Q: What does PBE give for CoPdPtRu [Pmmm]?
A: The formation energy is 0.1 eV/atom.